First-principles data

cubic VMnFeGa in F-43m, cubic
functional: PBEsol
density of states N(E) averaged over approximately E$_F$ ± 0.2 eV: 0.695 states/eV per atom
average Fermi velocity: 1.938 10⁵ m/s
spin polarization around the Fermi energy: -81.07 %
shear modulus (VRH average): 117.4 GPa
modulus of elasticity (Hill average): 301.9 GPa
C$_{11}$: 352.2 GPa

orthorhombic ordered Ba$_{0.5}$Sr$_{0.5}$PtPb$_3$ in Amm2, orthorhombic
functional: TM
density of states N(E) averaged over approximately E$_F$ ± 0.2 eV: 0.429 states/eV per atom

tetragonal CaScAl$_6$ in P4/mmm, tetragonal, under biaxial strain of +3% in the (001) plane
functional: WC
density of states N(E) averaged over approximately E$_F$ ± 0.2 eV: 0.376 states/eV per atom

WB4 in Immm
functional: HSE06
density of states N(E) averaged over approximately E$_F$ ± 0.2 eV: 0.063 states/eV per atom